Computed values

Within r2SCAN+rVV10, a full inhibitor layer of 1,2,4-triazole (bound by triazole → C2H2N3* + ½ H2) on clean (100)-oriented TiN surface (5.6 molecules per nm² in a 1.78 nm² surface cell) is found to have a mean length of the N-Ti bonds to the surface of 2.17 Å, a mean Bader charge of a molecule's largest adsorbed fragment of -0.66 e and a change in the cell's dipole moment from the uninhibited surface (positive if its positive end points outward) of -3.38 e Å.